Within TASK on r²SCAN geometries, S-substituted cubic BN (F-43m) ([S] = 2.7×10²¹ cm⁻³, 3.12% of N sites) (periodic array of neutral dopants, at the undoped r2SCAN lattice, no spin-orbit coupling) (remark: not checked against measurements) is found to have a Fermi level relative to the conduction band minimum of 0.748 eV.
Within LAK on r²SCAN geometries, InAs (space group F-43m) doped with 5.6×10²⁰ cm⁻³ Zr occupying 3.12% of the In sublattice (periodic array of neutral dopants, at the undoped r2SCAN+rVV10 lattice, site symmetry 222, no spin-orbit coupling) (remark: not checked against measurements; another form is close in energy, and other methods may prefer it; the band is ill-defined, so it's taken as rigid; dopant states pin the Fermi level, so the carrier count is an estimate) is found to have a Fermi level relative to the conduction band minimum of 0.354 eV.
AlP (F-43m) with Si on 1.56% of the Al sites (3.8×10²⁰ cm⁻³) (periodic array of neutral dopants, at the undoped r2SCAN lattice, no spin-orbit coupling) was studied in LAK on r²SCAN geometries (remark: not checked against measurements), where its Fermi level relative to the conduction band minimum equals 0.195 eV.
Within r2SCAN, InGaZnO4 (R3m) with Te on 11.1% of the In sites (1.4×10²¹ cm⁻³) (crystal with Ga and Zn in separate layers, periodic array of neutral dopants, at the undoped r2SCAN lattice, site symmetry m, no spin-orbit coupling) (remark: not checked against measurements; another form is close in energy, and other methods may prefer it) is found to have a height of the Fermi level above the conduction band bottom for rigid-band doping of the pure crystal to the same free-electron density of 1.338 eV and a rigid-band density of states at the Fermi level of the undoped host at the same electron concentration of 2.1e+21 per eV per cm³.